Simulation summary

SiFCH3 adsorbed on Si/Ti-terminated Ti5Si3(0001) | optB88-vdW//rev-vdW-DF2 (remark: the same calculation in rev-vdW-DF2 missed its lab check; the program warned about an electronic state) | formation energy referenced to gas-phase CH4, SiH4, HF and H2: -2.33 eV
dissociation of adsorbed CH4 into adsorbed CH3 and H on Ru(0001) | r2SCAN+rVV10//rev-vdW-DF2 (remark: the same calculation in rev-vdW-DF2 missed its lab check) | reaction barrier measured from the adsorbed reactant: 0.61 eV | transition-state energy relative to the gas-phase reactant: 0.43 eV
MoSi2 (space group I4/mmm), C11b structure, under a constant hydrostatic tension of 2 GPa, in tension along [100], other stresses relaxed, stress and strain counted from the hydrostatic state | RPBE | tensile Cauchy stress σ at a strain of 1%: 3.33 GPa | tensile Cauchy stress σ at a strain of 2.5%: 8.03 GPa | tensile Cauchy stress σ at a strain of 5%: 15.1 GPa | tensile Cauchy stress σ at a strain of 7.5%: 21.1 GPa | tensile Cauchy stress σ at a strain of 10%: 26.3 GPa | tensile Cauchy stress σ at a strain of 12.5%: 30.5 GPa
[Si(C4H4O5)(OH)2(H2O)] in water, trigonal bipyramidal, singlet, ligand bound by 1 alcohol O and 1 carboxyl O, protonated at carboxyl O; ligand, in any protonation state: L-malate | B3LYP-D4/C-PCM with no outer waters | highest harmonic frequency: 3827 cm^-1
amorphous Ga-Zn oxide (Ga:Zn = 5:1), Ga atom (bonded to 4 O; 3.07 Å from the defect) at an O vacancy holding two H (charge +2; as one H on metal and a hydroxyl; the missing O was bonded to 3 Ga; nearest metals Ga at 1.8 Å, Ga at 1.9 Å, Ga at 2.2 Å, Ga at 3.4 Å and Ga at 3.7 Å) | HSE06 on r2SCAN geometries (remark: such values missed their lab check; a learned potential made the glass) | ⁷¹Ga quadrupole coupling constant (C_Q): -24.7 MHz
aluminium antimonide (space group F-43m), boron replacing antimony, q = -2 | r2SCAN | B self-force constant (same in all directions): 12.3 eV/Å²
amorphous Si3N4 surface with 4.3 NH2 and 4.3 NH groups per nm², C atom (in C2H4O; bonded to H, O and C, and to N of the surface) of reacted MeCHO (inserted into a surface Si-N bond), 0.86 nm⁻² coverage | r2SCAN ΔSCF on r2SCAN+rVV10 geometries (remark: its lab check passed, but had no case like this; one small patch, and a learned potential made the glass; the surface is metastable, as it has a lower form; other products may be lower) | C 1s binding energy (referenced to the vacuum level of the adsorbate-free surface, calibrated to one measured line): 291.08 eV
the reaction CH3OH* → CH3O* + H* on Rh(111) precovered with 3.0 CH2CHCH2 per nm², 1.01 nm² cell | optB88-vdW//rev-vdW-DF2 (remark: the same calculation in rev-vdW-DF2 missed its lab check on clean surfaces' barriers; it binds differently on the clean surface) | ΔΔE_TS (covered − clean, each vs. gas phase): -0.01 eV
amorphous Ga-Zn oxide (Ga:Zn = 1:2), Zn atom (bonded to 4 O; to 5 O without the defect; 2.03 Å from the defect) at an O vacancy (charge 0; the missing O was bonded to 2 Ga and 1 Zn; nearest metals Ga at 1.5 Å, Ga at 1.6 Å, Zn at 2.0 Å, Zn at 2.7 Å and Zn at 3.6 Å) | r2SCAN (remark: not checked against measurements; a learned potential made the glass; with the core hole its sign may differ) | initial-state ΔBE(Zn 1s) vs. the Zn mean in the defect-free film: 0.90 eV | ΔEB(Zn 1s, initial state) with respect to the same site in the defect-free cell: 0.90 eV
amorphous In-Ga-O with In:Ga = 1:5, Ga atom (neighbours O at 1.93, 1.94, 1.97, 1.97 and 1.98 Å; nearest metal Ga at 2.84 Å; 2.22 Å from the defect) at interstitial H (charge 0; as unbonded H; nearest metals Ga at 2.2 Å, Ga at 2.9 Å, Ga at 3.0 Å, Ga at 3.1 Å and Ga at 3.1 Å) | HSE06 on r2SCAN geometries (remark: a learned potential made the glass; this form is never the stable one in HSE06) | s-like net spin within the atom's PAW radius: -0.005 electrons | l = 1 projected spin population in the atom's PAW augmentation sphere: 0.003 electrons | on-site d spin population (PAW sphere): 0.012 electrons
appearance of H⁺ from gaseous CF3CH2OH under electron impact (co-products: OCH2CF3 + 2 e⁻), parent molecule: 2,2,2-trifluoroethanol | B2GP-PLYP-D3(BJ)//ωB97X-D3(BJ) (remark: this method's mean absolute error is over its lab check's limit) | thermochemical threshold at 0 K: 18.02 eV
unsupported 6-cation-layer (001) slab cleaved from ferroelectric o-Hf0.5Zr0.5O2 (Pca21), polar axis c, Hf and Zr in alternate planes, 1×2 cell, with 2 × (OH⁻ added on the positive face and H⁺ added on the negative face), doped with 1 Si for Hf per 53 Å² cell, dopants in the outermost cation layer at the polarization's negative face | one-shot HSE06 on r2SCAN+rVV10 orbitals and geometries (remark: the same calculation in r2SCAN+rVV10 missed its lab check; includes a lasting rearrangement of the host; the doped film is only metastable with the dopants in the middle) | Si segregation energy relative to the slab centre (negative if favourable): -2.224 eV per Si